YInN2 [Pm] by DFT-PBE (remark: doubtful: it includes the strain energy of another functional's geometry) => ΔEf -0.71 eV per atom